delafossite copper indium oxide, at a pressure of 9 GPa by PBEsol → a-axis lattice constant 3.214 Å, length of lattice vector c 17.24 Å, crystal density 6.794 g/cm^3, average nearest-neighbor distance 1.886 Å, minimum first-shell distance around Cu 1.800 Å, maximum first-shell Cu–neighbour separation r_max 1.800 Å; vs experiment: CuInO2 (delafossite, R-3m) at ambient pressure: a = 3.292, c = 17.388 Å
ScAlN2 in P4/mmm, +3.6% [110] uniaxial strain, lateral dimensions fixed by B3LYP → calculated smallest direct gap 2.342 eV